Computed values

crystal; space group; system; functional; remark; result; experimental value
hafnium vanadium iridium oxide Hf2VIrO8; Cmm2; -; PBEsol; -; lowest optical-branch frequency at the BZ center (negative for an imaginary mode) 75.19 cm^-1; -
calcium niobium oxide Ca3NbO4; P2/c; -; SevenNet-l3i5 (machine-learned potential); -; lowest optical-branch frequency at the BZ center (negative for an imaginary mode) -173.0 cm^-1; -
hafnium zirconium titanium nitride Hf2ZrTi3N6; C2/m; -; PET-MAD-S 1.6 (machine-learned potential); -; lowest optical-branch frequency at the BZ center (negative for an imaginary mode) 107.0 cm^-1; -
TaNi2Cu; Pmmm; on the lattice of TaPt2Cu; HSE06; -; lowest optical-branch frequency at the BZ center (negative for an imaginary mode) 61.46 cm^-1; -
MgCd5Te6; P3m1; -; PBEsol; -; "lowest optical-branch frequency at the BZ center (negative for an imaginary mode) 17.92 cm^-1; mean phonon thermal conductivity κ_ph at a temperature of 300 K 3.918 W/(m K); κ_L perpendicular to c at 300 K 4.223 W/(m K); isotropic average of the lattice thermal conductivity tensor at 300 K in the absence of isotopic disorder 3.974 W/(m K)"; -
magnesium cadmium telluride MgCdTe2; P4/mmm; -; rev-vdW-DF2; -; lowest optical-branch frequency at the BZ center (negative for an imaginary mode) 32.25 cm^-1; -
potassium magnesium bismuth oxide K3Mg2BiO6; C2/m; -; MACE-MPA-0 (machine-learned potential); -; lowest optical-branch frequency at the BZ center (negative for an imaginary mode) 99.61 cm^-1; -
Rb2InLaS4; P2/m; -; SevenNet-l3i5 (machine-learned potential); -; lowest optical-branch frequency at the BZ center (negative for an imaginary mode) 50.12 cm^-1; -
rock-salt barium oxide; -; +1.2% biaxial strain in the (001) plane; r²SCAN; -; "lowest optical-branch frequency at the BZ center (negative for an imaginary mode) 70.08 cm^-1; ε_∞ (isotropic average) 3.869; static refractive index n(0) averaged over directions 1.967; birefringence (n_e − n_o) 0.013"; "unstrained BaO (Fm-3m): electronic permittivity 4 (square of refractive index); unstrained BaO (cubic, Fm-3m): refractive index 1.9841 (single crystal, at 589 nm, 298 K)"
Ni2 O6 Sb1 Sc1; R3; -0.5% biaxial strain in the (11-20) plane; PBEsol; not the ground state; lowest optical-branch frequency at the BZ center (negative for an imaginary mode) 166.4 cm^-1; -
TiSiC2; P63mc; -; PET-OMAD-S+D3(BJ) (machine-learned potential); -; lowest optical-branch frequency at the BZ center (negative for an imaginary mode) 100.7 cm^-1; -
yttrium platinum palladium phosphide Y2PtPdP2; P-6m2; -; PET-OMat-S (machine-learned potential); -; lowest optical-branch frequency at the BZ center (negative for an imaginary mode) 61.21 cm^-1; -
lithium copper vanadium selenide LiCu2VSe4; P-42m; -; HISS+SOC; -; lowest optical-branch frequency at the BZ center (negative for an imaginary mode) 69.24 cm^-1; -
Ta2Cu intermetallic; P21/m; -; HSE06; -; lowest optical-branch frequency at the BZ center (negative for an imaginary mode) 65.67 cm^-1; -
Hg4 S4 Te1 Zn1; I-4; -; HSE06; -; lowest optical-branch frequency at the BZ center (negative for an imaginary mode) 26.92 cm^-1; -
HfYB4; Pmmm; -; PBEsol; -; "lowest optical-branch frequency at the BZ center (negative for an imaginary mode) 182.1 cm^-1; dimensionless electron–phonon coupling λ_el-ph 0.248; electronic MFP λ_e (T = 300 K) 16.59 nm"; -
potassium indium sulfide KInS; P21/m; +3% biaxial strain in the (001) plane; r²SCAN; -; "lowest optical-branch frequency at the BZ center (negative for an imaginary mode) 47.51 cm^-1; ε_∞ (isotropic average) 5.562; static refractive index n(0) averaged over directions 2.358"; -
Sc3Pd2Zn intermetallic; P4/mmm; -; r²SCAN; -; lowest optical-branch frequency at the BZ center (negative for an imaginary mode) 85.75 cm^-1; -
Sc2Fe2Al intermetallic; Immm; -; PBEsol; -; lowest optical-branch frequency at the BZ center (negative for an imaginary mode) 167.6 cm^-1; -
NbIrZn intermetallic; Cmcm; -; r²SCAN; -; lowest optical-branch frequency at the BZ center (negative for an imaginary mode) 82.34 cm^-1; -
chromium dinitride; P63/mmc; -; r²SCAN; -; lowest optical-branch frequency at the BZ center (negative for an imaginary mode) 226.2 cm^-1; -
Sr2YScNi4Zn2; C222; -; HSE06; -; lowest optical-branch frequency at the BZ center (negative for an imaginary mode) 61.20 cm^-1; -
Li2Ga2S3Se; C2; +6.75% shear strain between [001] and [010]; r²SCAN; -; "lowest optical-branch frequency at the BZ center (negative for an imaginary mode) 98.22 cm^-1; ε_∞ (isotropic average) 4.791; static refractive index n(0) averaged over directions 2.189"; -
scandium aluminum nitride ScAlN2; Pmc21; +1.5% uniaxial strain along [010]; PBEsol; -; "lowest optical-branch frequency at the BZ center (negative for an imaginary mode) 116.3 cm^-1; mean phonon thermal conductivity κ_ph at a temperature of 300 K 22.63 W/(m K); isotropic average of the lattice thermal conductivity tensor at 300 K in the absence of isotopic disorder 22.63 W/(m K)"; -